Formula, Space group, System, Method, Result
trigonal Ag3HBr2, P-3m1, -, PBE, E_form -0.06 eV atom⁻¹
Ga4Se3S, P3m1, -, PBE+D3(BJ), average electron effective mass 0.13 m_e
wurtzite ZnTe, P63mc, -, bond-order (force field), lowest zone-center optical phonon frequency (negative if imaginary) 58.82 cm-1
monoclinic ZrTiSi2, P2_1/m, "+1% biaxial strain in (100), no Poisson relaxation", PBE, calculated band-gap energy 0.00 eV